Calculated properties

## wurtzite-type AlN with calcium substituted on 16.7% and zirconium on 16.7% of the cation sites, (0001) film, 0% biaxial strain, Al32Ca8Zr8N48 SQS cell, homogeneous polarization switching via the h-BN-like structure
r2SCAN results
remark: the same calculation in r2SCAN+rVV10 missed its lab check; real films switch at far lower fields
Ec (intrinsic, max. path slope, forward): 27.7 MV/cm
intrinsic coercive field from the maximum slope of the switching path, backward: 27.6 MV/cm

## orthorhombic rhodium silicide in Pnma, Rh-site Fe
r2SCAN results
Bader charge on Fe: 0.19 e
Fe site moment, m(Fe): 2.18 Bohr magnetons
relaxation volume: -1.5 Å^3
shortest Fe-Si interatomic distance: 2.39 Å
shortest Fe-Rh interatomic distance: 2.76 Å

## gaseous Ge(CH2SiMe3)Cl3, name: trichloro(trimethylsilylmethyl)germane
binary-encounter-Bethe (BEB) theory on G0W0 levels//ωB97X-D3(BJ) results
remark: this method missed its lab check
maximum total electron-impact ionization cross section: 28.9 Å²

## the aqueous cleavage of the Si-N bond of Si(OSiH3)(NH2)2-NHSiH3 (a cluster model of silicon oxynitride) by HO2⁻ (keeping its O-O bond), 3 further explicit waters, etchant at 1 mol/L, associative path
ωB97M-V/C-PCM//B3LYP-D4 results
remark: this method missed its lab check; the change with temperature is unreliable; ωB97M-V's Si-N barriers are far below those from measured etch rates
log10 k (Eyring, per bond, k in s⁻¹, 80 °C, 1 M etchant): 3.7

## 2H-MoS2 in P63/mmc, Nb on Mo's site next to a vacancy of S, 2H polytype, at the measured lattice, charge -1
r2SCAN results
remark: such values missed their lab check, which had only other elements
Mo 3d ΔBE (initial state, defective minus perfect crystal, 2-atom average at 2.5 Å from the defect center): -0.60 eV
S 2p ΔBE (initial state, defective minus perfect crystal, 2-atom average at 2.5 Å from the defect center): -0.65 eV
initial-state S 2p core-level shift ΔEB with respect to the perfect crystal for the atom at 2.6 Å from the defect centre: -0.80 eV
S 2p ΔBE (initial state, defective minus perfect crystal, 2-atom average at 3.3 Å from the defect center): -0.40 eV
Mo 3d ΔBE (initial state, defective minus perfect crystal, 2-atom average at 3.4 Å from the defect center): -0.45 eV
S 2p ΔBE (initial state, defective minus perfect crystal, 2-atom average at 3.4 Å from the defect center): -0.61 eV

## wurtzite-type AlN with magnesium substituted on 25% and tin on 25% of the cation sites, zero stress, single Al24Mg12Sn12N48 SQS, homogeneous polarization switching via the nonpolar h-BN-like phase
r2SCAN+rVV10 results
remark: this method missed its lab check; real films switch at far lower fields
Ec (intrinsic, max. path slope, forward): 24.2 MV/cm
intrinsic coercive field from the maximum slope of the switching path, backward: 23.3 MV/cm

## amorphous InGaZnO4 with 6.9 OH per nm², etch step *Zn + *OH + HF(g) + NH3(g) → *Zn-F + H2O(g) + NH3(g) (HF turning OH into H2O, with NH3 as the proton's relay, with its F going to Zn), 1.16 nm² cell
r2SCAN+rVV10 results
remark: one patch of a glass that a learned potential made; the saddle covers only a later part of the step; the surface is metastable, as it has a lower form
interatomic O-Zn distance in the activated complex (bond cleaved by the reaction): 3.56 Å
ν_imag of the transition state (lower bound): 201 cm^-1

## Mo vacancy (V_Mo) close to the interface between amorphous HfO2 and the underlying monolayer MoS2, z = 3.1 Å into the ML MoS2 from interface 2, site with 6 S nearest neighbours
HSE06+D3(BJ) results
remark: one site in one model; the carrier is trapped on other atoms nearby; not converged with the cell's size; this method missed its lab check
defect effective U parameter centered on charge state 0: -0.37 eV
defect effective U parameter centered on charge state -1: 0.55 eV
defect effective U parameter centered on charge state -2: 0.69 eV

## HCHO* dissociation to CH2* + O* on PF3/Mo(110) with 3.6 PF3 species/nm², cell cross-section 1.12 nm^2
RPBE//rev-vdW-DF2 results
remark: any barrier to entering the layer is left out
ETS relative to the gas-phase reactant: -1.19 eV

## bixbyite indium oxide, Zn–N complex (Zn_In–N_O), charge +1, spin 1/2, on the In site with 6 O at a mean 2.19 Å, about C1 symmetry, nucleus: In with 5 O at 2.12 to 2.24 Å and 1 N at 2.29 Å, 2.29 Å from the atom with the most spin
r2SCAN on HSE06 geometries results
local spin population from Voronoi analysis: -0.003 electrons

## transition state of the gas-phase oxygen transfer Ir(acac)(cod) + N2O → IrO(acac)(cod) + N2, singlet path; acac: acetylacetonate, cod: 1,5-cyclooctadiene
ωB97X-D3(BJ) results
remark: spin-contaminated
abs(ν_imag): 632 cm^-1
sum of Hirshfeld atomic charges Σq over the fragment from reactant 1: 0.36 e
absolute net spin population of the first-reactant fragment: 0.67

## rutile tin dioxide in P4_2/mnm, Sn-site Bi, charge 0, spin 1/2, about D2h symmetry, nucleus: Sn with 6 O at 2.04 to 2.07 Å, 3.76 Å from the atom with the most spin, mean of 4 alike
HSE06 results
remark: the isotropic part lacks core polarization
isotropic ¹¹⁹Sn hyperfine coupling constant A_iso: -118 MHz
anisotropic ¹¹⁹Sn hyperfine coupling constant b (A∥ = a + 2b): -2.81 MHz

## Si(100)-(2×1):Cl with one Cl on each dimer atom, etch step (*O)2(*SiCl)SiCl + Cl(g) → (*O)(*SiCl)SiCl2 + *O• (Cl• breaking the Si-O back bond, from the Si side; O inserted in two of its back bonds), 1.18 nm^2 surface supercell
r2SCAN+rVV10 results
remark: its electronic state is in doubt; other bonds change too; the saddle covers only a later part of the step
Si-Cl separation at the saddle point (bond formed in the reaction): 2.06 Å
interatomic Si-O distance in the activated complex (bond cleaved by the reaction): 1.81 Å
ν_imag of the transition state (lower bound): 154 cm^-1

## amorphous HfO2 on amorphous In3GaZn2O8, Hf atom (bonded to 6 O at 1.96 to 2.41 Å; 2.1 Å from the defect's centre; 5.2 Å into the amorphous HfO2 from the other interface) at an O vacancy (charge 0; 5.5 Å into the amorphous HfO2 from the interface) in a stack
HSE06 results
remark: one small model of the interface
hafnium partial atomic charge (IAO scheme, ground state): 1.21 e

## a-InGaZnO (In:Ga:Zn = 10:1:1), O atom (bonded to 3 In; 3.51 Å from the defect) at interstitial H (charge +1; as a hydroxyl; nearest metals Zn at 2.5 Å, In at 2.8 Å, In at 2.9 Å, In at 2.9 Å and In at 3.0 Å)
r2SCAN results
remark: not checked against measurements; a learned potential made the glass; without the cell's charged background, about 0.2 eV higher per unit of positive charge; with the core hole its sign may differ
initial-state O 1s core-level binding energy shift relative to the O average in the defect-free film: -0.20 eV
defect-induced initial-state shift in the O 1s binding energy of the same atom: 0.03 eV

## cubic nickel disilicide in Fm-3m, F diffusing interstitially, HF/H2 atmosphere at 1 bar per gas, treated as a dilute solid solution with no compound precipitation
PBEsol + harmonic transition-state theory on rescaled r2SCAN geometries and vibrations results
remark: not checked against measurements
log₁₀[Φ/(atoms m⁻¹ s⁻¹)] at 100 °C: -26.7
log₁₀[Φ/(atoms m⁻¹ s⁻¹)] at 400 °C: -6.7
log₁₀[Φ/(atoms m⁻¹ s⁻¹)] at 800 °C: 2.7